Compound & Symmetry & Method & Result \\
\hline
Mg$_3$N$_2$O$_2$V & R$\bar{3}$m, rhombohedral & DFT (r2SCAN) & E$_f$ -2.07 eV/atom \\
HgNaPb$_4$Pd$_3$ & P6/mmm, hexagonal & DFT (r2SCAN) & volume per atom 25.0 Å³ per atom \\